We ran scalar-relativistic r2SCAN on an isolated pair of neutral F and Y atoms (lowest electronic state found) and found that its E_HOMO at R = 0.45 Å is -4.81 eV, its E_HOMO at R = 0.5 Å is -4.57 eV, its E_HOMO at R = 0.6 Å is -3.82 eV, its E_HOMO at R = 0.7 Å is -2.17 eV, its E_HOMO at R = 0.8 Å is -2.70 eV and its E_HOMO at R = 0.9 Å is -2.75 eV. We ran scalar-relativistic r2SCAN on a pair of neutral Sr and Ta atoms in vacuum (lowest-energy electronic solution found) and found that its E_HOMO at R = 2.4 Å is -3.01 eV and its E_HOMO at R = 2.6 Å is -2.82 eV. We ran scalar-relativistic r2SCAN on a pair of neutral Ti and Zn atoms in vacuum (lowest-energy electronic solution found) and found that its E_HOMO at R = 0.2 Å is -3.93 eV, its E_HOMO at R = 0.25 Å is -5.60 eV, its E_HOMO at R = 0.3 Å is -5.69 eV, its E_HOMO at R = 0.35 Å is -4.17 eV, its E_HOMO at R = 0.4 Å is -4.50 eV and its E_HOMO at R = 0.45 Å is -5.29 eV. When a pair of neutral I and Tl atoms in vacuum (lowest-energy electronic solution found) is calculated with scalar-relativistic r2SCAN, the E_HOMO at R = 0.4 Å is -4.69 eV, the E_HOMO at R = 0.45 Å is -4.40 eV, the E_HOMO at R = 0.5 Å is -4.07 eV, the E_HOMO at R = 0.6 Å is -4.04 eV, the E_HOMO at R = 0.7 Å is -2.23 eV and the E_HOMO at R = 0.8 Å is -2.66 eV. We ran scalar-relativistic r2SCAN on a pair of neutral Zr and Pd atoms in vacuum (lowest-energy electronic solution found) and found that its E_HOMO at R = 0.3 Å is -4.64 eV, its E_HOMO at R = 0.35 Å is -3.71 eV, its E_HOMO at R = 0.4 Å is -2.43 eV, its E_HOMO at R = 0.45 Å is -3.80 eV, its E_HOMO at R = 0.5 Å is -3.88 eV and its E_HOMO at R = 0.6 Å is -3.22 eV. When an isolated pair of neutral Nb and Sb atoms (lowest electronic state found) is calculated with scalar-relativistic r2SCAN, the E_HOMO at R = 2.4 Å is -4.94 eV. We ran scalar-relativistic r2SCAN on a pair of neutral Y and Hg atoms in vacuum (lowest-energy electronic solution found) and found that its E_HOMO at R = 0.8 Å is -3.34 eV, its E_HOMO at R = 0.9 Å is -3.21 eV, its E_HOMO at R = 1 Å is -3.16 eV, its E_HOMO at R = 1.1 Å is -3.12 eV, its E_HOMO at R = 1.2 Å is -3.67 eV and its E_HOMO at R = 1.3 Å is -3.80 eV. When an isolated pair of neutral Mn and Br atoms (lowest electronic state found) is calculated with scalar-relativistic r2SCAN, the E_HOMO at R = 2 Å is -4.42 eV.